- rhombohedral Sn₇TeI₁₂ (R-3): DFT-HSE06 calculated direct band gap 1.74 eV, bandgap calculated with spin–orbit coupling (SOC) 1.58 eV
- monoclinic BaGeS₃ (P2₁/c): r²SCAN+rVV10 E_form -1.35 eV per atom
- orthorhombic CuBeGaSe₃ (C222₁): HSE06+D3 calculated bandgap energy 2.35 eV
- orthorhombic Ca₂GaAlO₅ (Ima2): DFT-HSE06 calculated bandgap energy 4.56 eV
- BaCaZr2O6 (Imm2), (100) surface: the study of adsorption in HSE06+D4 (starting from r²SCAN's structures) F adsorption energy (HSE06+D4) 0.368 eV
- Sc2RuRh (Fm-3m), (111) surface: r²SCAN+rVV10 WF 3.80 eV
- tetragonal CuHg₂BSe₄ (I-4): DFT-r2SCAN total magnetic moment per atom 0.00 Bohr magnetons per atom
- hexagonal Zr₅Pb₃Sn (P6₃/mcm), (10-12) surface plane: DFT-r2SCAN surface formation energy 1.36 J/m2
- W11MoO36 (Pmmm): r²SCAN+rVV10 E_form -2.25 eV per atom
- rhombohedral Hf₅Al₂C₃ (R-3m): DFT-r2SCAN modulus of rigidity 124 GPa, modulus of elasticity 293 GPa
- tetragonal ZnBeSe₂ (I-42d): DFT-r2SCAN total magnetic moment per atom 0.00 Bohr magnetons per atom
- tetragonal Mg₂Rh₅ZnB₂ (P4/mbm), face: (0 0 1): r²SCAN, with faces that a learned potential relaxed and DFT didn't formation energy of a 5 nm nanoparticle from MLIP-relaxed slabs (no DFT relaxation) -0.399 eV per atom
- monoclinic Lu₇Y₈RuO₁₆(O₂)₈ (Cm): DFT-HSE06 calculated bandgap energy 2.87 eV
- hexagonal ZrPt₃ (P6₃/mmc), (0001) surface plane: DFT-r2SCAN WF 5.00 eV
- perovskite CaSnO₃, start: r²SCAN: GW (G₀W₀@r²SCAN) calculated bandgap energy 4.77 eV [experiment: optical gap 4.44 eV (perovskite)]
- trigonal HfZrO (P3m1): DFT-r2SCAN total magnetic moment per atom 0.00 Bohr magnetons per atom
- AlAs: TASK calculated smallest vertical gap minus fundamental gap at the TASK level 1.27 eV
- hexagonal YTh₂ (P-6m2): DFT-r2SCAN E_form 0.03 eV per atom
- tetragonal Zn₅In₂S₈ (I-4m2): a fit to the RPA's screening (on r²SCAN's bands) inverse screening length μ 1.26 Å⁻¹
- tetragonal HfTi₄N₄ (I4/m): r²SCAN+rVV10 calculated density 7.22 g/cm3, signed distance to the hull of all other phases (positive above) 46 meV atom⁻¹, cohesive energy Ec 6.90 eV per atom, density of states at the Fermi level 0.48 per eV per atom
- monoclinic Na₂Te₂O₅ (C2/c): DFT-r2SCAN total magnetic moment per atom 0.00 Bohr magnetons per atom
- hexagonal Pt₂Si₃ (P6₃/mmc), (10-10) surface plane: RPBE RPBE adsorption energy of H -0.526 eV, RPBE adsorption energy of CO -0.51 eV, ΔE_H* − ΔE_CO* from RPBE -0.02 eV
- monoclinic Ca₂Si₅N₈ (Cc): r²SCAN's harmonic phonons ΔEg(ZPR) at fixed lattice constants with r²SCAN phonons -451 meV, ΔEg(300 K) at fixed lattice parameters with r2SCAN phonons -537 meV
- orthorhombic HfTi₂Ge (Cmcm), (001) surface plane: DFT-r2SCAN surface formation energy 2.10 J/m2